formula, symmetry, case, method, result
SnSiO4(100) surface, "I-4, No. 82", 5.3 Å film, DFT-PBEsol, mean distance to the closest neighbouring atom 1.712 Å; slab thickness d between the centres of the outermost atoms 2.547 Å
Ir2GeSi(100) surface, "P21, No. 4", 9.7 Å film, DFT-PBE, mean distance to the closest neighbouring atom 2.485 Å; slab thickness d between the centres of the outermost atoms 8.197 Å; shortest interatomic contact 2.390 Å